Simulation summary

HSE06 predicts that the point defect Nb_Ga in wurtzite GaN (space group P6_3mc) (charge +1, spin 1/2, about C1 symmetry, nucleus: Ga with 4 N at 1.93 to 1.96 Å, 3.28 Å from the atom with the most spin, the lower in isotropic coupling's size of 2 such) (remark: the isotropic part lacks core polarization) has an isotropic ⁶⁹Ga hyperfine coupling a of 79.0 MHz and an axial ⁶⁹Ga hyperfine coupling b (A∥ = a + 2b) of 3.67 MHz.